DFT results

We ran WC on HfZrW3Ti3Si8 (Pmm2) (remark: doubtful: it includes the strain energy of another functional's geometry) and found that its excess enthalpy over a mechanical mixture of Pmm2 Zr₂W₃Ti₃Si₈ and Pmm2 Hf₂W₃Ti₃Si₈ is -0.732 meV atom⁻¹.